At the HSE06 level, MgGe3S2Se2 (R-3m) shows a ΔE_f of -0.46 eV/atom.

At the MACE-MPA-0 (machine-learned potential) level, Ta2W3IrAl2 (P4mm) shows a ΔE_f of -0.16 eV/atom.